bare C54-TiSi2(001), F atom (bonded to Si) of intact adsorbed SiF2, coverage 0.64 per nm²
functional: PBEsol ΔSCF on r2SCAN+rVV10 geometries
remark: not checked against measurements; the thin slab distorts; the surface is metastable, as it has a lower form; a bond of the surface opens
F 1s binding energy shift relative to F bonded to Si in gas-phase SiF2 (work function of the adsorbate-free surface added): -3.42 eV

bare m-HfO2(-111) surface, F atom (bonded to 2 Hf of the surface; F-surface Hf 2.04 to 2.53 Å) of the adsorbed product of the step WF5* → WF4* + F* (earlier: WF6 dissociates at its bond to F), coverage 0.76 × 10¹⁴ cm⁻²
functional: HSE06 ΔSCF on r2SCAN+rVV10 geometries
remark: not checked against measurements; the product may have lower forms
F 1s binding energy shift relative to F bonded to W in gas-phase WF6: -4.27 eV